formula, system, theory, remark, absolute vacuum-level difference between the two surfaces [eV]
"freestanding HfO₂ membrane with (211) faces and 5 cation layers, derived from the antipolar orthorhombic Pbca polymorph", "indexed on a 10.0 × 5.2 × 5.0 Å cell, with 8 H2O taken up on each face per 89 Å² cell", LDA on r2SCAN+rVV10 geometries, not checked against measurements; some molecules are loosely bound and turn easily; sensitive to the arrangement of H, 0.01